DFT results

Calculations on tetragonal B<sub>2</sub>C<sub>2</sub>Y (space group P4/mbm, tetragonal) with PBEsol yield an intrinsic (phonon-limited) resistivity along the easy transport direction at room temperature of 14.58 micro-ohm cm, a ratio of the largest to the smallest principal resistivity of 1.02, a ρ<sub>ph</sub>(77 K) from Ziman's resistivity formula of 1.00 micro-ohm cm, a relative temperature coefficient of the electron-phonon resistivity, d(ln ρ)/dT, at room temperature of 0.476 % per K, a Drude transport lifetime τ<sub>tr</sub> at room temperature of 12.3 fs and a PBEsol plasma energy of 5.19 eV.